Simulation summary

| Compound | Space group | System | Theory | Density of electronic states g(E) within roughly 0.4 eV on either side of the Fermi level [states/eV per atom] |
|---|---|---|---|---|
| HfZr3 | P63/mmc | sodium-for-zirconium substitution, doped with 16.7% sodium | DFT-PBE | 1.085 |